Simulation summary

WTaSe₃Te (space group P3m1, #156), antimony incorporated on the tungsten sublattice, 1 in every 4 substituted by r2SCAN → density of states within about 0.4 eV of the Fermi level 0.541 states/eV per atom
MnFe2 (space group Fmmm), (001) surface, 17.8 Å film by PBE → work function 4.58 eV